Simulation summary

- SiHN(CH3)2_ads → SiN(CH3)2_ads + H_ads on silicon-terminated Mo3Si(110): r2SCAN+rVV10//rev-vdW-DF2 (remark: not checked against measurements) reaction energy (each species adsorbed separately) 0.28 eV
- Os-for-W substitution in a freestanding 2H-phase WS2 monolayer: dielectric-dependent range-separated hybrid r2SCAN most stable charge with Fermi level in mid gap 0.00 e, highest stable charge 2 e, lowest stable charge -1 e
- one H atom captured in an O vacancy in a-InGaZnO_x (In:Ga:Zn = 3:2:1), mean across sites: DD-PBE0 + transition-state theory with r2SCAN prefactors (remark: a learned potential made the glass; not checked against measurements; in r2SCAN it would probably ionise first at some sites) log10 of the lowest-barrier hop's rate per second (charge +1, H moves among the metals, at 100 °C) -8.3, log10 of the lowest-barrier hop's rate per second (charge +1, H moves among the metals, at 250 °C) -2.1, log10 of the lowest-barrier hop's rate per second (charge +1, H moves among the metals, at 400 °C) 0.9
- the gas-phase dissociative electron attachment e⁻ + CHFBrI → CHFBr⁻ + I: ωB97M-V//ωB97X-D3(BJ) (remark: not checked against measurements) thermochemical threshold energy at 0 K 0.65 eV
- free pair of neutral chlorine and rubidium atoms, state: lowest found, energy reference: free atoms: scalar-relativistic PBE0 (remark: not checked against measurements) interaction energy (1.1 Å apart) 86.10 eV, interaction energy (1.2 Å apart) 57.90 eV, interaction energy (1.3 Å apart) 39.76 eV, interaction energy (1.4 Å apart) 28.05 eV, interaction energy (1.5 Å apart) 19.74 eV, interaction energy (1.6 Å apart) 13.26 eV
- B-doped wurtzite Ga0.75Sc0.25N with B on 2.08% of cation sites, unstressed, one Ga35Sc12BN48 SQS, +P to −P along the lowest unconstrained path located, 48 f.u. switched: r2SCAN+rVV10 volume per cation site (at the transition state) 24.15 Å³, c/a ratio (at the transition state) 1.591, theoretical band gap (at the transition state) 2.51 eV
- orthorhombic Cu3Al (Pmmn, no. 59), 0.2 atomic percent excess copper, in the setting with a shorter than b: r2SCAN + transition-state theory with r2SCAN vibrations (remark: this method missed its lab check on diffusion in compounds; leaves out a mechanism that could be faster; a lower path may exist) Arrhenius activation energy at 300 °C of the net-transport (not tracer) diffusivity of whole formula units (along a) 2.36 eV, log10 of the net-transport (not tracer) diffusivity of whole formula units in cm²/s at 100 °C (along a) -31.1, log10 of the net-transport (not tracer) diffusivity of whole formula units in cm²/s at 300 °C (along a) -21.0, log10 of the net-transport (not tracer) diffusivity of whole formula units in cm²/s at 400 °C (along a) -17.8, prefactor of the net-transport (not tracer) diffusivity of whole formula units (along a) 0.6 cm²/s, activation volume of the net-transport (not tracer) diffusivity of whole formula units (along a) 0.93 atomic volumes
- amorphous Ga2O3, Ga atom (bonded to 5 O; 3.47 Å from the defect) at an O vacancy holding one H (charge +1; as H on metal; the missing O was bonded to 3 Ga; nearest metals Ga at 1.7 Å, Ga at 2.5 Å, Ga at 2.6 Å, Ga at 3.6 Å and Ga at 3.6 Å): LAK on r2SCAN geometries (remark: such values missed their lab check; a learned potential made the glass; includes a lasting rearrangement of the glass; the sign means little, as η is near 1) quadrupole coupling C_Q of ⁷¹Ga 9.9 MHz
- F_O defect in a-In-Ga-Zn-O with a cation ratio of In:Ga:Zn = 3:1:1, O site, originally CN = 3 with r(O–Ga) = 1.85, 1.95 Å and r(O–In) = 2.16 Å, EC − EF = 0, w.r.t. ½F2 and ½O2: HSE (remark: a learned potential made the glass; not checked against measurements; one site in one model) formation energy (charge +1) -2.07 eV, formation energy (charge -1) 1.04 eV
- polar dissociation of an isolated BF3(NH3) molecule to BF3⁻ and NH3⁺ by electron impact: B2GP-PLYP-D3(BJ)//ωB97X-D3(BJ) (remark: not checked against measurements) thermochemical threshold energy at 0 K 11.46 eV
- diamond cubic Si (Fd-3m), Ge on Si's site next to interstitial Cr, charge +1, spin 5/2, about C2v symmetry, nucleus: Cr with 9 Si at 2.47 to 2.76 Å and 1 Ge at 2.78 Å, part of the defect and with the most spin: PBEsol on HSE06 geometries net spin on the atom (in its Voronoi cell) 3.317 electrons
- decomposition of adsorbed BHOCH(CH2N(CH3)2)(CH3) to adsorbed BOCH(CH2N(CH3)2)(CH3) and adsorbed H over Ni(111): RPBE//rev-vdW-DF2 (remark: not checked against measurements) reaction energy (each species adsorbed separately) -0.45 eV
- cubic Dy2O3 (dysprosia) (Ia-3, no. 206), W incorporated on the Dy sublattice, site 8a, first coordination shell 6 × O, average site–O distance 2.28 Å: r²SCAN (remark: the spin is unsure) unpaired electrons outside 4f shells (charge +3) 0.0, unpaired electrons outside 4f shells (charge +2) 1, unpaired electrons outside 4f shells (charge +1) 2, unpaired electrons outside 4f shells (charge 0) 3, unpaired electrons outside 4f shells (charge -1) 2
- hexagonal Os (osmium) (P63/mmc, no. 194), free-standing (10-10) nanofilm (thickness 3.09 nm), 26 atomic layers, both surfaces Os-terminated and cleaved 0.79 Å above the next layer, T = 300 K, transport along [1-210]: PBEsol + non-self-consistent spin-orbit coupling on rescaled r2SCAN geometries (remark: not checked against measurements; functionals differ widely on its moments) ballistic conductance per width 41.0 G₀/nm, ballistic conductance per cross-sectional area 1.03 ×10¹⁵ S/m², ratio to the bulk's ballistic conductance per area 0.917, ratio to the bulk's conductivity (at the same constant relaxation time) 0.757
- the reaction CHOH* → HCO* + H* on Si-terminated NbSi2(10-12): RPBE//rev-vdW-DF2 (remark: not checked against measurements; the surface itself rearranges) reaction energy (each species adsorbed separately) -0.63 eV
- decomposition of adsorbed Ta(NH)F3 to adsorbed TaNF3 and adsorbed H on the nitrogen-terminated (10-11) face of ε-TaN: optB88-vdW//rev-vdW-DF2 (remark: the same calculation in rev-vdW-DF2 missed its lab check) activation barrier from the adsorbed reactant 0.92 eV
- reaction Ir(C2H4)2(Cp)* → Ir(C2H4)2* + (Cp)* on Ir(111): RPBE//rev-vdW-DF2 (remark: this method puts whole depositions too far uphill) reaction energy (each species adsorbed separately) -1.78 eV
- Ru(0001) + 5.3 O/nm² (adsorbed on the bare surface), reaction O(g) → O(surface), lateral cell area of 0.76 nm²: RPBE//r2SCAN+rVV10 (remark: r2SCAN+rVV10 missed its lab check) mean reaction energy (from zero up to this coverage) -5.34 eV
- a-SiO2 (4.1 OH/nm²), etch step (*O)Si(OH)3 + H2O(g) + H2O(g) → *OH + H2O(g) + Si(OH)4(g) (H2O breaking the last Si-O back bond, with a second H2O as the proton's relay; once the site has reacted with 2 H2O), initial d(Si-O) = 1.61, 1.61, 1.63, 1.65 Å at the reacting Si, 1.63 Å bond broken, cell area 1.45 nm²: HSE06-D3(BJ)//r2SCAN+rVV10 (remark: one patch of a glass that a learned potential made; one site of one small amorphous model; the surface is metastable, as it has a lower form) lowest unoccupied level of the slab (after the step, with any gaseous product gone, relative to vacuum) -1.41 eV
- monoclinic InGaZnO4 (IGZO) (P2/m, no. 10), vacancy–H complex (Va_Zn–H_i), Ga and Zn ordered in rows, charge 0, spin 1/2, about C1 symmetry, nucleus: Ga with 4 O at 1.82 to 1.88 Å, 2.69 Å from the atom with the most spin: HSE (remark: this charge is never the stable one) net spin on the atom (in its Voronoi cell) -0.003 electrons, net s spin on the atom (in its PAW sphere) -0.002 electrons, net p spin on the atom (in its PAW sphere) -0.004 electrons, net d spin on the atom (in its PAW sphere) 0.001 electrons
- the reaction cyclo[CCCHCHCHCH]* → CHCHCHCCCH* on Si-terminated hexagonal MoSi2(10-11): r2SCAN+rVV10//rev-vdW-DF2 (remark: the same calculation in rev-vdW-DF2 missed its lab check) activation barrier from the adsorbed reactant 1.95 eV
- indium gallium oxide (amorphous, 1 In per 1 Ga), O atom (neighbours In at 2.16 Å (which has 6 O), In at 2.16 Å (6 O), In at 2.22 Å (5 O), In at 2.32 Å (4 O); 3.7 Å from the defect) at an O vacancy (charge 0; the missing O was bonded to 4 In; nearest metals In at 1.7 Å, In at 2.1 Å, In at 2.5 Å, In at 2.6 Å and Ga at 3.8 Å): r²SCAN (remark: such values missed their lab check; a learned potential made the glass; includes a lasting rearrangement of the glass) quadrupole coupling C_Q of ¹⁷O 1.58 MHz, field-gradient asymmetry η 0.69
- monoclinic HfO2(010) between TiN(001) electrodes with 3.7 more O per nm², added O atom (bonded to 5 Ti at 2.05 to 2.29 Å; 2.3 Å into the electrode from the electrode's outer plane) at interstitial O (2.3 Å into the electrode from the electrode's outer plane) in a stack: r2SCAN ΔSCF (remark: atoms' shifts narrowly missed their lab check; one small model of the interface; includes a wider rearrangement of the stack; atoms move off their sites) core-level O 1s binding energy (from the Fermi level, calibrated to one measured line) 530.67 eV
- reaction Ni(EtCp)* + H* → Ni* + EtCpH* on Al/Ni-terminated NiAl(110), EtCpH: 1-ethylcyclopentadiene: rev-vdW-DF2 (remark: this method missed its lab check; only an estimate, as no saddle converged) activation barrier from the separately adsorbed reactants 2.07 eV